{"formula": "RuMnTe4", "sg": "P2/m, monoclinic", "xc": "r2SCAN+rVV10", "calculated density [g/cc]": 7.386, "mean nearest-neighbour distance [angstrom]": 2.659, "a-axis lattice constant [angstrom]": 5.820, "unit-cell parameter b [angstrom]": 3.895, "lattice parameter c [angstrom]": 6.610, "β (conventional cell) [deg]": 90.54}
{"formula": "Hf3Zr2TiSn2", "sg": "Fmmm, orthorhombic", "xc": "r2SCAN meta-GGA", "calculated density [g/cc]": 9.809, "mean nearest-neighbour distance [angstrom]": 3.100, "a-axis lattice constant [angstrom]": 8.714, "unit-cell parameter b [angstrom]": 8.821, "lattice parameter c [angstrom]": 8.838, "mean interatomic distance between zirconium and its 12 nearest neighbouring atoms [angstrom]": 3.108}
{"formula": "TiMg2", "sg": "P6/mmm", "xc": "r2SCAN meta-GGA", "calculated density [g/cc]": 2.656, "mean nearest-neighbour distance [angstrom]": 2.853, "a-axis lattice constant [angstrom]": 4.861, "lattice parameter c [angstrom]": 2.947, "average of the 11 shortest interatomic distances from the Mg site [angstrom]": 3.030}
{"formula": "Hf3Cu2Zn", "sg": "P4/mmm, tetragonal", "xc": "r2SCAN meta-GGA", "calculated density [g/cc]": 11.80, "mean nearest-neighbour distance [angstrom]": 2.789, "a-axis lattice constant [angstrom]": 3.229, "lattice parameter c [angstrom]": 9.821, "avg. 1NN shell distance (Hf site) [angstrom]": 2.958}